## Ge dangling bond (backed by three O) with Al in place of the Ge near the interface of GeO2 on Ge(001), 3.6 Å deep in a-GeO2, measured from interface 2
HSE06 results
remark: one site in one model; a nearby site is lower; a lower state of another sort isn't counted; includes a wider rearrangement of the stack; a hybrid's energy for a metal is a doubtful reference; not checked against measurements
passivation reaction energy (negative if exothermic) exchanging atoms with fcc Al and Ge (Fermi level at mid-gap of Ge): -4.27 eV